monoclinic NiP<sub>2</sub>, -1.5% biaxial strain in the (010) plane by LDA → theoretical band gap 0.33 eV; vs experiment: unstrained NiP2 (monoclinic, C2/c): band gap = 0.5 eV (polycrystal, thermal gap, extrapolated to 0 K, resistivity versus temperature)
TaMo<sub>5</sub> [P2/m], +1% uniaxial strain along [100] by CHGNet 0.3.0 (machine-learned potential) → lowest zone-center optical phonon frequency (negative if imaginary) 61.84 cm⁻¹
ZrIr [Cmcm] by r2SCAN → near-Fermi-level density of states (DOS, window half-width ≈ 0.2 eV) 0.708 states/eV per atom
Pt<sub>4</sub>Sb [I4/m] by LAK → near-Fermi-level density of states (DOS, window half-width ≈ 0.2 eV) 0.684 states/eV per atom